DFT results

* Au2Li2SSe [C2/m]: PET-MAD-S 1.6 (machine-learned potential) volume 23.6 Å³ per atom
* CuRh2 [P2/m]: MACE-MPA-0 (machine-learned potential) volume 13.6 Å³ per atom
* SnZnSe2, sheet: r²SCAN lattice constant a 3.996 Å, mean distance to the nearest neighbour 2.554 Å, height between the outermost atoms 4.891 Å, shortest distance from Se to its first shell of neighbours 2.370 Å, longest distance from Se to its first shell of neighbours 2.737 Å
* Cl6SnZn [R-3]: PET-OMat-S (machine-learned potential) volume 24.5 Å³ per atom
* Ti2Ta5 [R-3m], -1% uniaxial strain along [11-20]: GGA-PBEsol density of states within about 0.2 eV of the Fermi level 1.641 states/eV per atom, energy relative to the unstrained cell 0.889 meV/atom, uniaxial stress, positive in tension -1.482 GPa
* HfNO2Y [I212121]: r²SCAN volume 13.0 Å³ per atom
* CdMnSn [P4/nmm]: r2SCAN+rVV10 (remark: not the ground state) density of states within about 0.4 eV of the Fermi level 0.462 states/eV per atom, largest spin moment on one atom 4.074 μB
* chalcopyrite CuBSe2 [I-42d]: PET-MAD-S 1.6+D3(BJ) (machine-learned potential) volume 16.6 Å³ per atom
* AlAu6GaSr4 [Fmm2]: r²SCAN lattice constant a 8.152 Å, lattice constant b 9.250 Å, lattice constant c 16.14 Å, density 8.888 g/cm³, mean distance to the nearest neighbour 2.829 Å
* MgCN2 [R-3m], -2% uniaxial strain along [0001]: evGW0@r2SCAN calculated smallest direct gap 6.854 eV
* FeGaO4 [I41md], +0.8% biaxial strain in the (001) plane: r²SCAN volume 9.6 Å³ per atom
* ordered Si0.3Ge0.7 [I-4m2], +2.4% uniaxial strain along [100], other dimensions held: GGA-PBEsol (remark: doubtful: the gap is so narrow that the bands may be crossed or inverted) calculated smallest direct gap 0.098 eV